{"formula": "bixbyite indium(III) oxide", "case": "Ga(In)–N(O), charge -1, C1 symmetry", "xc": "HSE06 at r2SCAN's lattice", "d(N–Ga) at the defect [Å]": 1.975}
{"formula": "β-Ga2O3", "sg": "C2/m", "case": "Hf on Ga's site next to N on O's site, charge 0, at a 4-fold site of O and a 6-fold site of Ga, C1 symmetry", "xc": "RPBE at r2SCAN's lattice", "shortest N–Ga bond length at the defect [Å]": 1.847}